Simulation summary

Q: What does HSE give for Sn at the Ga position in orthorhombic intermetallic Ba5InGa2 in #69 (site fraction 1/8)?
A: The N(E) within ~0.4 eV of EF is 0.850 states/eV per atom.

Q: What does vdW-DF-cx give for tetragonal In5CN4 in #87?
A: The N(E) within ~0.4 eV of EF is 0.395 states/eV per atom.

Q: What does r²SCAN give for Fe at the Pd position (site 3 of 4) in tetragonal intermetallic HfPd9Zn2 in #123 (site fraction 1/18)?
A: The N(E) within ~0.4 eV of EF is 0.592 states/eV per atom, the degree of spin polarisation around EF is -11.86 %, the net spin magnetization integrated over the cell is 4.971 μB and the largest local magnetic moment (spin contribution) is 3.550 μB.

Task: estimate the r²SCAN result for a neutral P vacancy in V3P in Pm-3n (32-atom cell) (remark: doubtful: the average over energy may be far from the value at the Fermi level itself, and can even change the other way).
Answer: N(E) within ~0.4 eV of EF 0.908 states/eV per atom

Q: What does optPBE-vdW give for neutral interstitial O in tetragonal Ir4Zn3Si (iridium zinc silicide) in #139 (32-atom supercell)?
A: The N(E) within ~0.4 eV of EF is 0.337 states/eV per atom.

Task: estimate the mBEEF result for I substituting for Cl (site 2 of 4) in Sc5CCl8 in C2/m (1 in 16).
Answer: N(E) within ~0.4 eV of EF 0.338 states/eV per atom

Q: What does HISS give for Hf at the Zr position (site 2 of 3) in tetragonal Zr7TiN8 (zirconium titanium nitride) in #123 (site fraction 1/14)?
A: The N(E) within ~0.4 eV of EF is 0.272 states/eV per atom.

Q: What does r²SCAN+SOC give for a neutral H interstitial in BaIrGa2 in P63/mmc (32-atom cell)?
A: The N(E) within ~0.4 eV of EF is 0.583 states/eV per atom.